SiF(a) → F(a) + Si(a) dissociation step on the Mo(110) facet; harmonic transition-state theory on optB88-vdW//rev-vdW-DF2 (remark: the same calculation in rev-vdW-DF2 missed its lab check on barriers); log₁₀ of the forward rate constant k<sub>f</sub> (s⁻¹) at 200 °C: 2.0; log₁₀ of the forward rate constant k<sub>f</sub> (s⁻¹) at 300 °C: 3.8; log₁₀ of the forward rate constant k<sub>f</sub> (s⁻¹) at 400 °C: 5.2; 300 °C reverse rate constant per site at unit coverages, log10(k/s⁻¹): 5.5